initially bare monoclinic WO3(001), after replacing 2.8 O per nm² by S, 1.08 nm² cell
functional: r2SCAN+rVV10
remark: from a provisional projection
mean S-W ICOHP for added sulfur bonded to 1 W: -8.48 eV
mean ICOBI per S–W bond, added S with 1 W neighbors: 2.00